Computed values

Task: estimate the WC result for the Rbᵢ[0] defect in Br₄Cl₂NiRb₂ (space group I4/mmm, tetragonal) (36-atom simulation cell, with respect to the elemental phases) (remark: doubtful: it includes the strain energy of another functional's geometry).
Answer: E_f -2.40 eV

Task: estimate the r²SCAN result for a neutral O vacancy (site 3 of 5) in AgBiW2O8 (space group C2/m) (24-atom cell, from the pure elements).
Answer: E_f 4.56 eV

Task: estimate the HSE result for the v_Hf[0] defect in hafnium nickel arsenide HfNi₇As₂ (space group I4/mmm, tetragonal) (50-atom simulation cell, with respect to the elemental phases) (remark: doubtful: it includes the strain energy of another functional's geometry).
Answer: E_f 3.69 eV

Task: estimate the HSE result for a neutral O vacancy (6-fold site) in Ba3GaO5 (space group I4/mcm) (36-atom cell, from the pure elements) (remark: doubtful: it includes the strain energy of another functional's geometry).
Answer: E_f -1.40 eV

Q: What does r2SCAN+D4 give for the v_Al[0] defect (next to 4 As) in Al₆As₅Sb (space group C222, orthorhombic) (24-atom simulation cell, with respect to the elemental phases)?
A: The E_f is 4.28 eV.

Q: What does HSE give for a neutral Sn-on-Te antisite (site 2 of 2) in SnSTe (space group C2) (24-atom cell, from the pure elements) (remark: doubtful: it includes the strain energy of another functional's geometry)?
A: The E_f is -0.10 eV.

Q: What does HSE give for the W_Mo[0] defect (next to 6 Se) in ordered W₀.₂₅Mo₀.₇₅Se₁.₇₅Te₀.₂₅ (space group Pm, monoclinic) (24-atom simulation cell, with respect to the elemental phases) (remark: doubtful: it includes the strain energy of another functional's geometry)?
A: The E_f is 0.37 eV.

Q: What does HSE give for the In_Ca[0] defect in calcium indium titanium oxide CaIn₂TiO₆ (space group R3, rhombohedral) (40-atom simulation cell, with respect to the elemental phases) (remark: doubtful: it includes the strain energy of another functional's geometry)?
A: The E_f is 4.84 eV.

Task: estimate the GGA-PBEsol result for the Mg_In[0] defect (next to 3 Ca and 6 Mg) in Ca-Mg-In compound CaMgIn (space group P31m, trigonal) (27-atom simulation cell, with respect to the elemental phases).
Answer: E_f 1.00 eV

Q: What does GGA-PBEsol give for the Y_Al[0] defect (11-fold site) in Y-Rh-Al compound YRhAl₅ (space group P4/mmm, tetragonal) (56-atom simulation cell, with respect to the elemental phases) (remark: doubtful)?
A: The E_f is 1.44 eV.

Q: What does r2SCAN+rVV10 give for the Te_Pb[0] defect in dugganite-type Mn₃O₁₄P₂Pb₃Te (46-atom simulation cell, with respect to the elemental phases) (remark: not the ground state; doubtful: it includes the strain energy of another functional's geometry)?
A: The E_f is 2.86 eV.

Q: What does GGA-PBEsol give for the Rhᵢ[0] defect in Ca-Mg-Rh compound CaMg₈Rh₄ (space group C2/m, monoclinic) (26-atom simulation cell, with respect to the elemental phases)?
A: The E_f is 0.21 eV.